compound; symmetry; theory; remark; net magnetization [μB per atom]
Sn5Te6; R-3m; DFT-r2SCAN; -; 0.0
hexagonal AgMg6Tl; P-6m2, no. 187; DFT-r2SCAN; -; 0.0
cubic Be2MnRh; Fm-3m, no. 225; DFT-r2SCAN; -; 0.8
triclinic Mo11NiSi24; P1, no. 1; DFT-r2SCAN; -; 0.0
EuZnIn3; I4mm; r2SCAN+rVV10; the magnetic order is undecided; 0.0
rhombohedral Al4As4CdS; R3m, no. 160; r2SCANh; -; 0.0
orthorhombic La2O5Zn2; Pnma, no. 62; DFT-HSE06; -; 0.0
trigonal F9FeGa2; P-3c1, no. 165; HSEsol; -; 0.0